DFT results

Formula & Case & Functional & Remark & Thermochemical onset at 0 K [eV] \\
\hline
the gas-phase dissociative electron attachment e⁻ + Mo(NCMe) → Mo⁻ + MeCN & NCMe: acetonitrile & CCSD(T)//ωB97X-D3(BJ) & not checked against measurements & -0.10 \\
gas-phase dissociative electron attachment e⁻ + S(OH)(OEt) → S(OEt)⁻ + OH & - & r²SCAN-D4//ωB97X-D3(BJ) & not checked against measurements & 1.44 \\
the gas-phase ion-pair formation e⁻ + BFI → BF⁺ + I⁻ + e⁻ & - & ωB97M-V//ωB97X-D3(BJ) & not checked against measurements & 9.24 \\
electron-impact ion-pair formation from gas-phase CFBr giving CF⁺ and Br⁻ & - & B2GP-PLYP-D3(BJ)//ωB97X-D3(BJ) & not checked against measurements & 8.57 \\
electron-impact ion-pair formation from gas-phase ZrH$_2$Cl$_2$ giving ZrH$_2$Cl⁺ and Cl⁻ & - & r²SCAN-D4//ωB97X-D3(BJ) & not checked against measurements & 9.16 \\
electron-induced cleavage of a free CH$_2$SH molecule into neutral CH$_2$, the SH⁺ fragment ion and 2 outgoing electrons & parent molecule: sulfanylmethyl radical & ωB97M-V//ωB97X-D3(BJ) & not checked against measurements & 14.25 \\
gas-phase electron-impact dissociative ionization e + GaCl(NH$_2$)$_2$ → GaCl(NH$_2$)⁺ + NH$_2$ + 2e & - & r²SCAN-D4//ωB97X-D3(BJ) & not checked against measurements & 11.10 \\
gas-phase ion-pair formation e⁻ + BMe2(OtBu) → BMe2⁺ + OtBu⁻ + e⁻ & - & PBE0-D3(BJ)//ωB97X-D3(BJ) & not checked against measurements & 9.96 \\
gas-phase dissociative ionization e⁻ + SiI(NMe2)2 → Si(NMe2)2⁺ + I + 2 e⁻ & - & PBE0-D3(BJ)//ωB97X-D3(BJ) & not checked against measurements & 9.06 \\
the gas-phase dissociative electron attachment e⁻ + AuMe(C2H4) → Au(C2H4)⁻ (as loosely held pieces) + CH3 & - & ωB97M-V//ωB97X-D3(BJ) & not checked against measurements; unsure, as CCSD(T) disagrees & 1.68 \\
the gas-phase dissociative ionization e⁻ + MoCl2(NH2) → MoCl2 + NH2⁺ + 2 e⁻ & - & r²SCAN-D4//ωB97X-D3(BJ) & not checked against measurements & 14.66 \\
dissociative electron ionisation of an isolated TiHCl molecule giving neutral TiH, Cl⁺ and 2 outgoing electrons & - & CCSD(T)//ωB97X-D3(BJ) & not checked against measurements & 17.91 \\